DFT results

Crystal; Space group; Theory; Remark; Result
Pd3NiSi4; P21/m; DFT-r2SCAN; -; "elastic constant (C44) 85.9 GPa; elastic constant (C55) 108 GPa; elastic constant (C66) 89.1 GPa; elastic constant (C15) -2.3 GPa; elastic constant (C25) -2.7 GPa; elastic constant (C35) -1.1 GPa"
Na4AsO5H; Pnma; DFT-r2SCAN; -; "elastic constant (C44) 33.4 GPa; elastic constant (C55) 23.6 GPa; elastic constant (C66) 33.4 GPa"
Ni2Se2O7; Cm; r²SCAN+U+rVV10; elastically unstable; "elastic constant (C11) 40.5 GPa; elastic constant (C12) 17.3 GPa; elastic constant (C13) 16.0 GPa; elastic constant (C22) 83.6 GPa; elastic constant (C23) 6.0 GPa; elastic constant (C33) 16.0 GPa"
La3Al2Ge4; C2/m; DFT-r2SCAN; -; "elastic constant (C44) 17.2 GPa; elastic constant (C55) 32.6 GPa; elastic constant (C66) 50.9 GPa; elastic constant (C15) 7.6 GPa; elastic constant (C25) 3.0 GPa; elastic constant (C35) -5.6 GPa"